{"compound": "hydroxylated monoclinic ZrO2(-111) surface (4.5 bridging OH/nm²)", "system": "surface Zr atom (bonded to 6 O, and to Cl of the adsorbate; 1.5 Å below the adsorbate-free surface's top heavy atom) beside intact adsorbed AlMe2Cl, coverage 0.75 per nm²", "method": "r2SCAN ΔSCF on r2SCAN+rVV10 geometries", "remark": "its lab check passed, but had no case like this; partly dissociated, with a bond stretched by over 18%; its calibration, in a metal, may not carry over; a bond of the surface opens; less sure for a transition metal in a compound", "binding energy Eb of the zirconium 3d5/2 level with respect to the vacuum level of the surface without adsorbates (calibrated to one measured line) [eV]": 186.24}